formula  space group  case  theory  remark  result
the aqueous cleavage of the Si-N bond of Si(NHSiH3)3-NH2 (a cluster model of silicon nitride) by water  -  3 further explicit waters, in pure water, associative path  r2SCAN-D4/SMD//B3LYP-D4  this method missed its lab check; ωB97M-V's Si-N barriers are far below those from measured etch rates  effective activation Gibbs energy at 25 °C (maximum rise above the lowest preceding minimum, reactants included) 76.0 kJ/mol; log10 of the reaction rate per bond in 1/s from the Eyring equation for pure water at 25 °C -0.5
amorphous Al2O3 with 7.2 F per nm²  -  MoOCl4 adsorbed, 1.11 nm² cell  HSE06-D3(BJ)//r2SCAN+rVV10  not checked against measurements; includes a rearrangement of the surface; one patch of a glass that a learned potential made; the slab has a lower form  molecular E_ads, negative for exothermic adsorption -1.35 eV
Mo + Ru system (two neutral atoms in free space)  -  lowest electronic state found, unrestricted calculation  scalar-relativistic MP2  unlike r2SCAN's  2M_S at R = 0.45 Å 2; 2M_S at R = 0.5 Å 2
2H-aluminium nitride  -  substitutional H on the N site (H_N), under the most favourable growth conditions for the dopant, Δμ_H = -0.71 eV and Δμ_N = -3.26 eV relative to the elemental phases  r2SCAN with HSE06 band edges  an unsure finite-size correction; not checked against measurements  E_form at the VBM (q = -3) 19.76 eV
HfO₂ in the tetragonal P42/nmc phase  -  lattice-matched to the polar phase's (101) plane under -2% biaxial strain, in its own preferred orientation by energy  PBEsol  the same calculation in r2SCAN+rVV10 missed its lab check  ⟨ε^S⟩, static relative permittivity 52.0; static relative permittivity perpendicular to the film plane, strain held fixed, 4-fold axis inclined about 45° to the normal 55.5; minimum principal static dielectric constant (clamped, constant strain) 17.4; intermediate principal low-frequency dielectric constant at constant strain, ionic plus electronic 56.9; largest principal static relative permittivity ε^S 81.7
interstitial F in amorphous In-Ga-Zn oxide (In:Ga:Zn = 1:4:1)  -  at a site where it rests at charge -1 as a fluoride ion, with F bonded to In at 2.19 Å, In at 2.21 Å, Fermi level at the conduction band minimum, against ½F2  HSE06  a learned potential made the glass; not checked against measurements; one site in one model  charged-state formation energy (q = -1) -3.73 eV
amorphous multicomponent oxide with In, Ga and Zn cations in a mole ratio of 4:2:3  -  O atom (bonded to 3 In and 1 Zn; 3.35 Å from the defect) at an O vacancy holding two H (charge +2; as one H on metal and a hydroxyl; the missing O was bonded to 3 In; nearest metals In at 2.1 Å, In at 2.5 Å, Zn at 2.8 Å, In at 2.9 Å and Zn at 3.4 Å)  LAK on r2SCAN geometries  such values missed their lab check; a learned potential made the glass  ¹⁷O quadrupolar coupling constant C_Q 2.92 MHz
LaOs2Si2  I4/mmm  r2SCAN structure  r2SCAN + SOC  -  ρ₀λ product along a (constant mean free path approximation) 22.3 ×10⁻¹⁶ Ω m²; ρ₀λ product along c (constant mean free path approximation) 10.6 ×10⁻¹⁶ Ω m²; resistivity times electron mean free path (same λ for all states, from the directional mean of the conductivity) 16.3 ×10⁻¹⁶ Ω m²
gas-phase ion-pair formation e⁻ + SnMe3(NEt2) → SnMe2(NEt2)⁺ + CH3⁻ + e⁻  -  -  PBE0-D3(BJ)//ωB97X-D3(BJ)  not checked against measurements  thermochemical threshold at 0 K 8.68 eV
bare TiN(100) against amorphous SiO₂ terminated by 4.1 OH per nm²  -  initial uptake of tricarbonyl(trimethylenemethane)ruthenium after the inhibitor (dimethylamino)trimethylsilane (100 Pa; a layer with a one-molecule gap in each cell wherever it stays), precursor partial pressure 10 Pa  transition-state theory on optB88-vdW//r2SCAN+rVV10 (no better than guessing on published processes)  r2SCAN+rVV10 missed its lab check on sticking probabilities; first steps on ideal surfaces, not a film's selectivity; one patch of a glass that a learned potential made; the limits are for a further step that takes 1 s or no time; the reference surface relaxed to a lower form; the slab has a lower form; this approach missed its lab check on selectivity; uptake on SiO2 is rough  lower bound of log10 of the TiN(100)-to-SiO₂ uptake-rate ratio at 150 °C 13.9; lower bound of log10 of the TiN(100)-to-SiO₂ uptake-rate ratio at 250 °C 8.8; log10 of the TiN(100)/SiO₂ uptake rate ratio, upper limit, at 150 °C 15.7; log10 of the TiN(100)/SiO₂ uptake rate ratio, upper limit, at 250 °C 15.2
amorphous In-Ga-Zn oxide (In:Ga:Zn = 1:2:1)  -  In atom (bonded to 5 O and 1 H; to 5 O without the defect; 2.01 Å from the defect) at an O vacancy holding two H (charge +2; as one H on metal and a hydroxyl; the missing O was bonded to 1 In, 2 Ga and 1 Zn; nearest metals Ga at 1.7 Å, Ga at 2.2 Å, In at 2.4 Å, Zn at 2.5 Å and Zn at 3.6 Å)  r²SCAN  such values missed their lab check, which had only other elements; a learned potential made the glass  ¹¹⁵In quadrupolar coupling constant C_Q -271 MHz; quadrupolar asymmetry parameter ηQ 0.83
gas-phase ligand exchange Al(CH3CH(CH3)O)(CH3)2 + Si2H6 → AlH(CH3)2 + CH3CH(CH3)OSiH2SiH3  -  -  ωB97X-D3(BJ)  -  ΔSr(T = 298 K, P = 1 bar) 2.8 J/(mol K); vibrational zero-point term in ΔrH -1.5 kJ/mol
gaseous CClBrI2  -  name: bromochlorodiiodomethane  ωB97X-D3(BJ)  -  C–Cl interatomic distance 1.755 Å; C–Br interatomic distance 1.924 Å; distance from central C to ligand I 2.124 Å; angle between the C–Br and C–Cl bonds 109 °; angle between the C–Br and C–I bonds 109 °; angle between the C–Cl and C–I bonds 110 °
single Co adatom on freestanding graphene with a divacancy passivated by 4 H atoms, one per edge atom  -  -  r2SCAN+rVV10  not checked against measurements; assumes that the spin changes freely  Eb for penetration through the sheet, from the most stable site 1.26 eV
clean Ru(0001) surface  -  (2,4-dimethylpentadienyl)(ethylcyclopentadienyl)ruthenium adsorbed on a full inhibitor layer of trimethoxy(propyl)silane (bound by Si(nPr)(OMe)3 → SiC6H15O3* + ½ H2; 1.9 per nm²), supercell area of 1.57 nm²  rev-vdW-DF2//r2SCAN+rVV10  not checked against measurements  molecular E_ads, negative for exothermic adsorption -0.63 eV
protonation of adsorbed acac by NH₃* to form Hacac* and NH₂* on Cu(111)  -  Hacac: acetylacetone (enol), acac: acetylacetonate  RPBE//rev-vdW-DF2  not checked against measurements  reaction energy relative to isolated adsorbed species, without coadsorbate interactions 0.28 eV